Simulation summary

- ZrGeTe3Se in P21/m: HSE06 calculated minimum direct energy gap 0.90 eV, calculated band-gap energy (incl. SOC) 0.51 eV
- ScTc$_2$ in Fd-3m: r²SCAN net spin moment 0.0 μB per atom
- CdZn$_2$ in Fd-3m: r²SCAN formation enthalpy 0.0 eV atom⁻¹
- Pb$_3$SnTe$_4$ in R-3m: HSE06 calculated energy band gap 0.9 eV
- PtAlGe in Pnma: PBEsol net spin moment 0.0 μB per atom
- BaMo$_2$As$_2$ in Amm2: r2SCAN+rVV10 average volume per atom 26 Å^3/atom
- KSrAs in Pnma: r2SCAN+rVV10 with independent particles and r2SCAN+rVV10's gap, where absorption reaches 1 per μm absorption onset (α = 1 μm⁻¹) 1.96 eV
- Sr$_2$Pd$_2$Cd in Immm: r²SCAN electrical resistivity of a square nanowire 8 nm wide at 300 K (r2SCAN) 18.1 micro-ohm cm